DFT results

AM05 gives chlorine incorporated on the sulfur sublattice (Cl_{S}) (3-fold site) in Ba2LaCu5S6 (space group C2/m, no. 12) (1 out of 12) (remark: doubtful: it includes the strain energy of another functional's geometry) a ΔE_sub of 0.35 eV. SevenNet-l3i5 (machine-learned potential) gives Ta4Mo3 (space group R-3m, no. 166) a volume of 17.1 Å³ per atom.